Simulation summary

- Sb2 cluster adsorbed on clean NiAl(110), most stable 3D or vertical isomer: r2SCAN+rVV10 r_min(Sb-Sb) within the cluster 2.64 Å, d_min(Ni_surf) 2.51 Å, overall charge state of the cluster from Bader charge analysis -0.42 e, cluster-projected net spin moment, Hirshfeld scheme 1.2 μB, cluster–support adhesion energy, E_adh (gas-phase cluster fixed in the adsorbed geometry as reference, positive for binding) 2.02 eV